{"compound": "V_O near the a-Al₂O₃/a-InGa₃Zn₂O₈ interface", "system": "mixed Ga/Zn coordination (2 Ga, 2 Zn), 5.0 Å inside a-InGa₃Zn₂O₈ from interface 1", "method": "HISS", "remark": "one site in one model; a metastable level in HSE06; the glass itself may hold the carrier; includes a wider rearrangement of the stack; not converged with the cell's size; a lower structure may be missing; the same calculation in HSE06 missed its lab check", "(+2/+1) charge transition level above the a-InGa₃Zn₂O₈ VBM [eV]": 3.69}
{"compound": "Sn substituting for Ga, with H added, near the a-HfO₂/a-InGa₃Zn₂O₈ interface", "system": "within non-crystalline InGa₃Zn₂O₈, 1.4 Å from interface no. 1", "method": "HSE06", "remark": "one site in one model; one charge is only metastable; the glass itself may hold the carrier; the passivant doesn't stay bonded at the defect; this method missed its lab check", "(+1/0) charge transition level above the a-InGa₃Zn₂O₈ VBM [eV]": 3.15}